{"compound": "As replacing Si at the interface between Si(001) and SiO2, abrupt interface structure", "system": "1.69 x 10^14 cm^-2", "method": "DFT-r2SCAN", "remark": "includes band bending; an idealized interface; this method failed its lab check", "ΔV_dopant (electron energy, SiO2 − Si) [eV]": -0.78}
{"compound": "P replacing Si at the interface between Si(001) and SiO2, graded interface structure", "system": "0.84 x 10^14 cm^-2", "method": "DFT-r2SCAN", "remark": "includes band bending; an idealized interface; this method failed its lab check", "ΔV_dopant (electron energy, SiO2 − Si) [eV]": -0.40}
{"compound": "Ga replacing Si at the interface between Si(001) and SiO2, abrupt interface structure", "system": "0.42 x 10^14 cm^-2", "method": "DFT-r2SCAN", "remark": "a nearly equal site gives another shift; includes band bending; an idealized interface; this method failed its lab check", "ΔV_dopant (electron energy, SiO2 − Si) [eV]": 0.14}
{"compound": "Sb in place of Si at the interface of SiO2 on Si(111), graded model", "system": "1.95×10¹⁴ per cm²", "method": "DFT-r2SCAN", "remark": "a nearly equal site gives another shift; includes band bending; an idealized interface; this method failed its lab check", "ΔV_dopant (electron energy, SiO2 − Si) [eV]": -0.75}
{"compound": "Al-on-Ge or Al-on-Si substitutional defect at the interface of SiO2 on (001) Si0.5Ge0.5", "system": "1.62 x 10^14 cm^-2", "method": "DFT-HSE06", "remark": "includes band bending; an idealized interface; this method failed its lab check", "dopant-induced potential step at the SiO2/Si0.5Ge0.5 interface (positive when SiO2 bands rise relative to Si0.5Ge0.5) [eV]": 0.61}
{"compound": "Na as an interstitial at the interface of SiO2 on Si(110), graded model", "system": "1.59×10¹⁴ per cm²", "method": "DFT-r2SCAN", "remark": "includes band bending; an idealized interface; this method failed its lab check", "ΔV_dopant (electron energy, SiO2 − Si) [eV]": -1.77}
{"compound": "Li as an interstitial at the interface of SiO2 on Si(001), abrupt model", "system": "1.69×10¹⁴ per cm²", "method": "DFT-r2SCAN", "remark": "includes band bending; a lone dopant may differ; an idealized interface; this method failed its lab check", "ΔV_dopant (electron energy, SiO2 − Si) [eV]": -2.29}